Computed values

We ran r2SCAN on the hafnium molybdenum boride Hf$_3$MoB$_4$ in Pm and found that its ρλ figure of merit along the worst transport axis is 34.0 ×10⁻¹⁶ Ω m².
We ran r2SCAN+rVV10 on Ba2PdAs2 in C2/m and found that its ρλ figure of merit along the worst transport axis is 153 ×10⁻¹⁶ Ω m².
We ran r2SCAN on the lanthanum palladium copper germanide La$_2$PdCu$_4$Ge$_3$ in P$\bar{4}$m2 and found that its ρλ figure of merit along the worst transport axis is 28.3 ×10⁻¹⁶ Ω m².
We ran r2SCAN on Sr3Pd2Au2Sn4 in Immm and found that its ρλ figure of merit along the worst transport axis is 41.3 ×10⁻¹⁶ Ω m².
We ran r2SCAN on As6 Ge6 Na1 in C2/m and found that its ρλ figure of merit along the worst transport axis is 66.7 ×10⁻¹⁶ Ω m².
We ran r2SCAN on the nickel gold selenide NiAuSe$_2$ in R$\bar{3}$m and found that its ρλ figure of merit along the worst transport axis is 128 ×10⁻¹⁶ Ω m².
We ran r2SCAN on the magnesium rhodium germanide Mg$_2$Rh$_3$Ge in P$\bar{3}$m1 and found that its ρλ figure of merit along the worst transport axis is 22.8 ×10⁻¹⁶ Ω m².
When intermetallic Ni$_4$Cu$_2$Al in P2$_1$/m is calculated with r2SCAN, the ρλ figure of merit along the worst transport axis is 15.3 ×10⁻¹⁶ Ω m².
We ran r2SCAN on the chromium molybdenum sulfide CrMo$_2$S$_4$ in C2/c and found that its ρλ figure of merit along the worst transport axis is 121 ×10⁻¹⁶ Ω m² and its spin polarization of the current is 100 %.
We ran r2SCAN on Nb2NiSn in P4/mmm and found that its ρλ figure of merit along the worst transport axis is 18.6 ×10⁻¹⁶ Ω m².
We ran r2SCAN on the copper gold silicide Cu$_8$Au$_2$Si in C2/m and found that its ρλ figure of merit along the worst transport axis is 10.3 ×10⁻¹⁶ Ω m².
When the barium calcium gold telluride BaCaAuTe$_3$ in Cmcm is calculated with r2SCAN+rVV10, the ρλ figure of merit along the worst transport axis is 66.6 ×10⁻¹⁶ Ω m².